DFT results

| crystal | functional | result |
|---|---|---|
| VV (q = 0) with three side-site C atoms in zinc-blende SiC under applied strain components of +0.8%, +0.8% and +2% | PBE | ZPL position 1.109 eV; total HR factor (S) 0.964; z-axis Stark dipole moment -5.41 D |
| NV⁻ in diamond at (−0.5, −0.5, 0)% strain | r2SCAN | ZPL position 2.085 eV; radiative lifetime (τ_r) 21.0 ns; z-axis Stark dipole moment 2.62 D |